α-AlF₃(011̄2) at its sixfold-coordinated site, reaction Al(Me2amd)2* + F* → Al vacancy + AlF(Me2amd)2(g) (Me2amd = N,N'-dimethylacetamidinate) at a top Al atom (originally bonded to 6 F), 1.92 nm² slab cell
functional: RPBE//r2SCAN+rVV10
remark: not checked against measurements; a state may be metastable
desorption energy of the etching product: 0.61 eV

fluorinated m-ZrO₂(1̄11) with 18.0 F/nm², reaction ZrBr3* + F* → Zr vacancy + ZrFBr3(g) at a top Zr atom (originally bonded to 6 F; already out on the surface, 6.4 Å from its lattice site), on a reconstructed surface, cell area 1.33 nm²
functional: r2SCAN+rVV10
remark: not checked against measurements; the surface has many rebuilt forms, and lower ones may exist; the surface is metastable, as it has a lower form
desorption energy of the etching product: 2.55 eV

HfF4(100) with one added HfF4 unit, reaction Hf(CO)2* + 4 F* → HfF4(CO)2(g) at the added Hf atom (originally bonded to 6 F), 1.52 nm² cell
functional: ωB97M-V//r2SCAN+rVV10
remark: not checked against measurements
desorption energy of the etching product: 2.46 eV